Simulation summary

r2SCAN+SOC gives a neutral B-site vacancy (V_B) in Ru4Al3B2 in P4/mmm (36-atom supercell, referenced to the pure elements) (remark: doubtful: it includes the strain energy of another functional's geometry) a defect formation enthalpy ΔHf of 1.70 eV.